compound & case & functional & remark & thermodynamic threshold energy at 0 K [eV] \\
\hline
gas-phase dissociative electron attachment e⁻ + ReO2Me → ReO2 + CH3⁻ & - & r²SCAN-D4//ωB97X-D3(BJ) & not checked against measurements & 3.41 \\
dissociative ionization of gaseous CH$_{3}$CO to CO⁺ + CH$_{3}$ + 2e⁻ by electron impact & parent molecule: acetyl radical & CCSD(T)//ωB97X-D3(BJ) & not checked against measurements & 14.36 \\